First-principles data

We ran r2SCAN on K2PdBr2F2 (Cmmm) and found that its calculated electronic band gap is 1.28 eV.